crystal  space group  system  functional  remark  E<sub>f</sub> [eV]
ordered In<sub>0.8</sub>Ga<sub>0.2</sub>As<sub>0.4</sub>Sb<sub>0.6</sub>  Cm  neutral In<sub>As</sub> defect (site 2 of 2), 30-atom cell, from the pure elements  LDA  doubtful: it includes the strain energy of another functional's geometry  1.5
Li2Si  R-3m  neutral Si-on-Li antisite (13-fold site), 24-atom cell, Si-rich  GGA-PBEsol  -  0.4
Sc3AlN4  Pm-3m  neutral N vacancy (next to 2 Al and 4 Sc), 32-atom cell, from the pure elements  vdW-DF-cx  doubtful: it includes the strain energy of another functional's geometry  4.0
2H-gallium phosphide  -  neutral H<sub>i</sub> defect, 36-atom cell, Ga-rich  PET-OMat-S (machine-learned potential)  -  1.2
ScYN<sub>2</sub>  Cm  neutral Sc<sub>Y</sub> defect (site 3 of 3), 36-atom cell, from the pure elements  PET-OMAD-S (machine-learned potential)  -  -0.4
In3GaN4  Pm  neutral N vacancy (site 3 of 8), 32-atom cell, from the pure elements  GGA-PBE  -  2.0
Ge3Si13  Cm  neutral H interstitial, 32-atom cell, Ge-rich  LDA  doubtful: it includes the strain energy of another functional's geometry  1.1
NaCl-type rubidium bromide  -  neutral Vac<sub>Br</sub> defect, 32-atom cell, Br-rich  GGA-PBEsol  doubtful  4.1
GaAlNAs  P3m1  neutral As-on-Ga antisite, 36-atom cell, from the pure elements  PET-OMat-S (machine-learned potential)  -  1.5
Al<sub>6</sub>WTi  C2/m  neutral Vac<sub>Al</sub> defect (next to 8 Al, 3 Ti and 1 W), 24-atom cell, from the pure elements  MACE-MPA-0 (machine-learned potential)  -  1.9
Al<sub>2</sub>BaB<sub>2</sub>O<sub>7</sub>  R32  neutral Vac<sub>Ba</sub> defect, 48-atom cell, from the pure elements  MACE-MPA-0 (machine-learned potential)  -  7.6
thallium(I) oxide  -  neutral Vac<sub>O</sub> defect in a sheet, 36-atom cell, O-rich  MACE-MPA-0+D3(BJ) (machine-learned potential)  -  2.4
CuGaAl4O8  F-43m  neutral O vacancy (next to 3 Al and 1 Ga), 28-atom cell, from the pure elements  MACE-MPA-0 (machine-learned potential)  -  5.9
ordered Hf<sub>0.25</sub>Ti<sub>0.75</sub>O<sub>2</sub>  Cmmm  neutral Vac<sub>O</sub> defect (site 1 of 3), 24-atom cell, from the pure elements  LDA  doubtful: it includes the strain energy of another functional's geometry  5.1
ordered Sn<sub>0.125</sub>Ge<sub>0.875</sub>  Amm2  neutral Sn<sub>Ge</sub> defect (site 5 of 5), 32-atom cell, Sn-rich  SevenNet-l3i5 (machine-learned potential)  -  0.1
Ga8Se5S3  -  neutral S vacancy (site 1 of 3) in a sheet, 32-atom cell, from the pure elements  GGA-PBEsol  -  2.9
MoZr<sub>4</sub>C<sub>5</sub>  R-3m  neutral Vac<sub>C</sub> defect (site 3 of 3), 30-atom cell, from the pure elements  PET-MAD-S 1.6 (machine-learned potential)  -  -0.7
ordered W<sub>0.75</sub>Mo<sub>0.25</sub>SeTe  Pm  neutral Vac<sub>Te</sub> defect (site 1 of 4), 24-atom cell, from the pure elements  rVV10  -  2.5
Zn<sub>5</sub>CdTe<sub>6</sub>  P1  neutral Vac<sub>Te</sub> defect (site 5 of 6), 24-atom cell, from the pure elements  r²SCAN  -  3.0
MoV<sub>4</sub>Ta  F-43m  neutral B<sub>i</sub> defect, 24-atom cell, from the pure elements  GGA-PBE  doubtful: it includes the strain energy of another functional's geometry  1.1
Ga3Al5P4Sb4  R3m  neutral Ga vacancy (site 2 of 3), 48-atom cell, from the pure elements  GGA-PBE  -  1.6
WTaS<sub>4</sub>  P-6m2  neutral Vac<sub>S</sub> defect (next to 3 Ta), 24-atom cell, from the pure elements  PBE+D3(BJ)  -  3.1
ordered GaTe<sub>0.5</sub>Se<sub>0.5</sub>  Cm  neutral Vac<sub>Te</sub> defect (site 1 of 3), 36-atom cell, from the pure elements  SCAN  doubtful: it includes the strain energy of another functional's geometry  2.2
GeSiCSn  P3m1  neutral Vac<sub>Sn</sub> defect (site 2 of 3), 36-atom cell, from the pure elements  GGA-PBEsol  -  -1.3
SnInCuO<sub>4</sub>  Imma  neutral In<sub>Cu</sub> defect, 28-atom cell, from the pure elements  LDA  doubtful: it includes the strain energy of another functional's geometry  -1.9
sodium lanthanum tungstate  C2  neutral Vac<sub>W</sub> defect (site 1 of 2), 24-atom cell, from the pure elements  MS2  doubtful: it includes the strain energy of another functional's geometry  11.2
Ge3Si5  Pm  neutral Si interstitial, 32-atom cell, Ge-rich  GGA-PBEsol  doubtful: it includes the strain energy of another functional's geometry  3.0
NbMoN2  P3m1  neutral Mo-on-Nb antisite (site 2 of 2), 32-atom cell, from the pure elements  GGA-PBE  -  1.1
YNi2B2C  I4/mmm  neutral C vacancy, 30-atom cell, from the pure elements  GGA-PBEsol  -  0.8
SrSc2ZrO6  Pmc21  neutral Sc interstitial, 40-atom cell, from the pure elements  GGA-PBE  doubtful: it includes the strain energy of another functional's geometry  6.3
Si6CGe5  P3m1  neutral Si vacancy (site 6 of 6), 36-atom cell, from the pure elements  GGA-PBE  -  2.8
Pt<sub>5</sub>PdGeSi<sub>5</sub>  P4mm  neutral Vac<sub>Si</sub> defect (site 3 of 5), 48-atom cell, from the pure elements  r2SCAN+D3(BJ)-ATM  doubtful: it includes the strain energy of another functional's geometry  0.6